Computed values

rev-vdW-DF2 predicts that Al(N(CH3)2)Cl adsorbed on Al-terminated D023-ZrAl3(110) has a shortest interfacial Al–Zr bond, adsorbate Al to surface Zr of 2.75 Å, a shortest Al-Al bond length at the adsorbate/surface interface of 2.81 Å, a shortest interfacial N–Al bond, adsorbate N to surface Al of 2.02 Å, a length of the Al–N bond in the adsorbed state of 1.96 Å, a length of the C–N bond in the adsorbed state of 1.48 Å and a length of the Al–Cl bond in the adsorbed state of 2.16 Å.